HSE06 gives ordered Ba$_{0.5}$Sr$_{0.5}$CdBiH (P2$_1$/m) (m/n superlattice, m = 2, n = 2) (remark: doubtful) an imaginary refractive index (589 nm) of 0.678.